Formula; Case; Functional; Remark; Result
Si(100)-(2×1):F with one F per dimer atom; "etch step (*Si)2(*SiF)SiF + F2(g) → (*Si)2SiF2 + *SiF2 (F2 breaking the Si-Si dimer bond; biaxially strained by -2%), 1.14 nm² supercell"; HSE06-D3(BJ)//r²SCAN+rVV10; its k-points omit Γ, so the gap may be too wide; "theoretical HOMO–LUMO gap of the thin slab before the step, including surface states 1.87 eV; vacuum-referenced highest occupied eigenvalue of the slab prior to the step -6.95 eV; lowest unoccupied level of the slab relative to the vacuum level before reaction -5.08 eV; theoretical HOMO–LUMO gap of the thin slab after the step (including surface states, any gaseous product removed) 1.83 eV; vacuum-referenced energy of the slab's highest occupied state after reaction and desorption of any volatile product -7.00 eV; vacuum-aligned lowest unoccupied level of the product slab, free of gaseous products -5.17 eV"
α-cristobalite SiO2(101) surface with 4.9 single silanol groups/nm²; "reaction O-SiH(NMe2)2* + NH2 → O-Si(NMe2)2* + NH3 (hydrogen abstraction by a radical; following O-H* + SiH(NMe2)3 → O-SiH(NMe2)2* + HNMe2; the grafted Si is bonded to one O of the surface), 1.63 nm² surface cell"; HSE06-D3(BJ)//r²SCAN+rVV10; -; "theoretical HOMO–LUMO gap of the thin slab before reaction (including surface states) 5.27 eV; position of the slab's highest filled level on the vacuum scale prior to the reaction step -6.13 eV; slab LUMO energy relative to vacuum before the reaction step -0.86 eV; theoretical thin-slab band gap with surface states for the activated complex 2.79 eV; theoretical HOMO–LUMO gap of the thin slab after reaction (including surface states, any gaseous by-product removed) 2.80 eV; E_HOMO − E_vac of the slab after the reaction step with any gaseous product removed -4.89 eV"
β-Si3N4(0001) at surface densities of 6.0 F nm⁻² and 6.0 NH nm⁻²; etch step (*N)2(*NH)SiF + HF(g) + HF(g) → (*N)2SiF2···*NH2 + HF(g) (HF adding across the Si-N back bond (to *NH), with a second HF as the proton's relay), 1.50 nm² supercell; HSE06-D3(BJ)//r²SCAN+rVV10; one edge is a state of the slab's back; "theoretical HOMO–LUMO gap of the thin slab before the step, including surface states 4.98 eV; vacuum-referenced highest occupied eigenvalue of the slab prior to the step -6.93 eV; lowest unoccupied level of the slab relative to the vacuum level before reaction -1.95 eV; theoretical electronic band gap of the thin slab in the transition structure, with surface states included 4.97 eV; theoretical HOMO–LUMO gap of the thin slab after the step (including surface states, any gaseous product removed) 5.00 eV; vacuum-referenced energy of the slab's highest occupied state after reaction and desorption of any volatile product -7.13 eV"